According to DD-RSH-CAM with spin-orbit coupling, Pb2BrCl3 (Pmn21) has a calculated energy band gap of 4.49 eV.